Simulation summary

We ran B3LYP-D4/C-PCM on the intermediate in the aqueous cleavage of the Si-Si bond of SiH-Si at a corner of a ten-atom cage cut from silicon and capped with H, as on a (111) face (a cluster model of silicon) by HF (3 further explicit waters, etchant at 1 mol/L, associative path; at this point: adduct) (remark: a structure keeps a stray imaginary mode) and found that its Si–Si_LG distance (LG: leaving group) is 2.346 Å, its Si-F bond length (entering group) is 1.959 Å and its new bond–leaving group bond angle is 89 degrees.
When gaseous Si(SiCl3)Cl⁻ (doublet, anion of: chloro(trichlorosilyl)silicon) is calculated with ωB97X-D3(BJ), the internuclear separation R(Si–Si) is 2.318 Å, the distance from the silicon centre to a ligand chlorine atom is 2.192 Å and the Cl-Si-Si angle (at the central atom) is 91 degrees.
When the second transition state in the aqueous oxidation of the Si-Si bond of Si(SiH3)F2-SiH3 (a cluster model of silicon) by HOCl (3 further explicit waters, etchant at 1 mol/L, multistep oxidation; at this point: Si-O forms, Si-Si breaks and O-Cl breaks) is calculated with B3LYP-D4/C-PCM, the Si–Si_LG distance (LG: leaving group) is 2.438 Å and the imaginary frequency (absolute value) is 333 1/cm.
When the second transition state in the aqueous cleavage of the Si-Si bond of SiH2(OH)-Si(SiH3)(GeH3)2 (a cluster model of SiGe) by HF (3 further explicit waters, etchant at 1 mol/L, associative path; at this point: Si-Si breaks) is calculated with B3LYP-D4/C-PCM, the Si–Si_LG distance (LG: leaving group) is 3.466 Å and the imaginary frequency (absolute value) is 50 1/cm.
When the transition state of the gas-phase addition MoO2I2 + Si2H6 → MoO(SiH3O)(SiH3)I2 (singlet path) is calculated with ωB97X-D3(BJ), the scissile Si–Si bond length is 2.62 Å, the Mayer bond index of the cleaving Si–Si bond is 0.49, the distance between the Mo and Si atoms of the bond being made is 2.74 Å, the Mayer bond order of the incipient Mo···Si bond is 0.54, the distance between the Si and O atoms of the bond being made is 2.13 Å and the Mayer bond order of the incipient Si···O bond is 0.41.
When the intermediate in the aqueous cleavage of the Si-Si bond of Si(OH)3-SiH3 (a cluster model of silicon) by water (helped by HF) (3 further explicit waters, etchant at 1 mol/L, associative path; at this point: adduct) is calculated with B3LYP-D4/C-PCM, the Si–Si_LG distance (LG: leaving group) is 2.349 Å.
We ran B3LYP-D4/C-PCM on the third transition state in the aqueous cleavage of the Si-Si bond of SiHF-Si on an edge of a ten-atom cage cut from silicon and capped with H, as on a (100) face (a cluster model of silicon) by F⁻ (3 further explicit waters, etchant at 1 mol/L, associative path; at this point: Si-O forms) and found that its Si–Si_LG distance (LG: leaving group) is 5.243 Å, its imaginary frequency (absolute value) is 53 1/cm, its internuclear distance of the nascent Si–O bond is 2.393 Å and its angle between the forming bond and the leaving-group bond is 31 degrees.
When the second transition state in the aqueous cleavage of the Si-Si bond of Si(OH)3-SiH3 (a cluster model of silicon) by OH⁻ (2 further explicit waters, etchant at 1 mol/L, associative path; at this point: Si-Si breaks) is calculated with B3LYP-D4/C-PCM, the Si–Si_LG distance (LG: leaving group) is 2.964 Å and the imaginary frequency (absolute value) is 148 1/cm.